Calculated properties

With RPBE, we obtain for boron diffusion along the Σ5 (310)[001] symmetric tilt grain boundary in fcc iridium (remark: the same calculation in r2SCAN missed its lab check) an E_a along [001], with any defect formation energy included of 1.02 eV, an E_a along [1-30], with any defect formation energy included of 0.95 eV, an activation energy difference relative to bulk diffusion, along the easiest direction of -1.31 eV and an effective boundary activation energy with segregation, Q_gb + E_seg, minus the bulk activation energy (lowest-Q direction) of -2.90 eV.

With GGA-PBEsol, we obtain for Zn diffusion along the coincidence interface of Ru(0001) with Ti-terminated TiN(111) (matched at 16:13 surface cells, rotated by 13.9°, TiN strained by 0.3% and 0.3%) (remark: the same calculation in r2SCAN missed its lab check; an idealized interface) an E_a along [2-1-10], with any defect formation energy included of 3.83 eV, an E_a along [01-10], with any defect formation energy included of 3.83 eV, an activation energy difference relative to bulk diffusion, along the easiest direction of -1.15 eV and an effective boundary activation energy with segregation, Q_gb + E_seg, minus the bulk activation energy (lowest-Q direction) of -1.76 eV.

Calculations on H transport along the symmetric Σ13 (431)[-111] tilt grain boundary in bcc Mo with GGA-PBEsol (remark: the same calculation in r2SCAN missed its lab check) yield an E_a along [-111], with any defect formation energy included of 0.24 eV, an E_a along [2-57], with any defect formation energy included of 0.87 eV, an activation energy difference relative to bulk diffusion, along the easiest direction of 0.08 eV and an effective boundary activation energy with segregation, Q_gb + E_seg, minus the bulk activation energy (lowest-Q direction) of -0.74 eV.

With GGA-PBEsol, we obtain for iridium diffusion along the Σ5 (310)[001] symmetric tilt grain boundary in fcc rhodium (remark: the same calculation in r2SCAN missed its lab check; may depend on the cell's width) an E_a along [1-30], with any defect formation energy included of 1.69 eV, an activation energy difference relative to bulk diffusion, along the easiest direction of -2.82 eV and an effective boundary activation energy with segregation, Q_gb + E_seg, minus the bulk activation energy (lowest-Q direction) of -2.87 eV.

Calculations on Zn migration along the hcp Ru (10-13)[1-210] symmetric tilt GB with r²SCAN (remark: this method missed its lab check) yield an E_a along [1-210], with any defect formation energy included of 3.07 eV, an E_a along [30-3-2], with any defect formation energy included of 4.84 eV, an activation energy difference relative to bulk diffusion, along the easiest direction of -1.64 eV and an effective boundary activation energy with segregation, Q_gb + E_seg, minus the bulk activation energy (lowest-Q direction) of -2.29 eV.

With GGA-PBEsol, we obtain for B diffusion along the Σ3 (110) twist grain boundary in bcc W (remark: the same calculation in r2SCAN missed its lab check) an E_a along [1-12], with any defect formation energy included of 1.95 eV, an E_a along [1-1-1], with any defect formation energy included of 2.50 eV, an activation energy difference relative to bulk diffusion, along the easiest direction of 0.35 eV and an effective boundary activation energy with segregation, Q_gb + E_seg, minus the bulk activation energy (lowest-Q direction) of -1.23 eV.